Computed values

Compound & Symmetry & Method & Volume per atom [Å3/atom] \\
\hline
PbCd$_4$Se$_5$ & Imm2, No. 44 & HSE06 & 30.9 \\
Nb$_2$SnVS$_8$ & Pmm2, No. 25 & r2SCAN+D3(BJ)-ATM & 20.4 \\